Computed values

At the DFT (PBEsol) level, the Ni4Rh (001) surface (space group I4/mmm) (8.7 Å film) shows a net magnetic moment of 0.65 μB per atom.
According to hybrid DFT (HSE06), substitutional Cu on the Ni site (Cu_Ni) in Ni2CaBaSi2 (space group P4mm) (1 in 8) has a density of states within about 0.4 eV of the Fermi level of 0.531 states/eV per atom.
According to EAM (force field), the AlCuAg (100) surface (space group I4mm) (7.8 Å film) has a surface energy of 1.27 J/m².
At the DFT (LDA) level, substitutional Ag on the Pd site (Ag_Pd) in GaPd2RhSc4 (space group R-3m) (1 in 8) (remark: doubtful: it includes the strain energy of another functional's geometry) shows a substitution energy of 1.13 eV.
At the DFT (PBEsol) level, a neutral Mg vacancy defect (Vac_Mg) (next to 2 Al and 10 Mg) in AlCuMg14 (space group P-6m2) (48-atom cell, from the pure elements) (remark: doubtful) shows a formation energy of 0.91 eV.
According to hybrid DFT (HSE06), ZnSnGe2O6 (space group C2/c) has a calculated smallest direct gap of 3.357 eV.
At the DFT (PBEsol) level, Nb3TaSc4O16 (space group C2) shows a median energy of the optical transitions of 6.683 eV and an energy of mixing from ScTaO4 and ScNbO4 in the Pnc2 structure of 0.424 meV/atom.
At the AM05 level, potassium sodium niobate (space group P4/mmm) (remark: doubtful: it includes the strain energy of another functional's geometry) shows an energy of mixing from KNbO3 and NaNbO3 in the Pm-3m structure of 1.238 meV/atom.
According to Stillinger-Weber (force field), Hg5ZnCd2S2Te6 (space group Cm) has a shear modulus (Hill average) of 17.96 GPa, a Young's modulus (Hill average) of 47.92 GPa, a highest zone-centre vibration of the computed cell of 387.2 cm⁻¹, an energy of mixing from CdHg3STe3 and CdZn3STe3 in the Pmm2 structure of 2.100 meV/atom, a Poisson's ratio (Hill average) of 0.334 and a longitudinal speed of sound in a polycrystal of 3.160 km/s.
According to DFT (PBEsol), BiIrSc (space group F-43m) has a density of states within about 0.4 eV of the Fermi level of 0.804 states/eV per atom.
At the DFT (PBEsol) level, a thin film exposing the (001) face of Al2GaCa (about 11 Å thick (on the ordered crystal's own axes), with Mg for the outermost Al) shows a work function of 3.27 eV.
At the HSEsol level, AgGaClBr3 (space group P1) shows a calculated band gap of 4.21 eV.
According to EAM (force field), Ag3Pd4Ni (space group Fmmm) has a transverse speed of sound in a polycrystal of 1.913 km/s and an elastic Debye temperature of 260.0 K.
At the DFT (r2SCAN) level, a neutral Al vacancy defect (Vac_Al) (next to 8 Al, 2 Mo and 2 Ti) in Al9MoWTi (space group Fmm2) (36-atom cell) shows a mean outward shift of the defect site's first shell of neighbours of -0.048 Å and a largest shift of a host atom of 0.205 Å.
According to MGGAC, AlB2-type HfB2 (space group P6/mmm) has a density of states within about 0.4 eV of the Fermi level of 0.094 states/eV per atom.
At the hybrid DFT (HSE06) level, the SnZrScC (11-20) surface (space group P63mc) (8.3 Å film) shows a work function of 3.27 eV.
According to AM05, Cd4As5P3 (space group P1) (remark: doubtful: it includes the strain energy of another functional's geometry) has an energy of mixing from CdP2 and CdAs2 in the Pna21 structure of 24.51 meV/atom.
At the hybrid DFT (HSE06) level, Co2ZrMg (space group Fm-3m) (remark: doubtful: it includes the strain energy of another functional's geometry) shows a formation energy of 0.01 eV per atom.
At the HSE12 level, substitutional Si on the Ge site (Si_Ge) (site 3 of 3) in InZn3Sr2Ge4 (space group P-4m2) (25% Si) shows a density of states within about 0.4 eV of the Fermi level of 0.137 states/eV per atom.
At the DFT (r2SCAN) level, the AuV6 (10-10) surface (space group R-3) (9.7 Å film) shows a density of states within about 0.2 eV of the Fermi level of 1.116 states/eV per atom.
According to DFT (LDA), the TiSc2O5 (001) surface (space group Cmcm) (5.0 Å film) (remark: doubtful: it includes the strain energy of another functional's geometry) has a surface energy of 1.69 J/m².
At the DFT (r2SCAN) level, the (11-20) surface of In2AlN3 (space group P-3m1) (9.4 Å film) shows a surface energy of 1.78 J/m².
At the PBEsol+DMFT level, the (010) surface of SrCuMnSe3 (space group P21/m) (3.9 Å film) shows a largest lasting moment of a d shell in the paramagnet of 3.838 μB and a largest instantaneous moment of a d shell of 3.971 μB.
At the SCAN+rVV10 level, substitutional Au on the Pd site (Au_Pd) (next to 12 Pd) in Pd7Ca (space group Fm-3m) (1 in 28) shows a density of states within about 0.4 eV of the Fermi level of 1.099 states/eV per atom.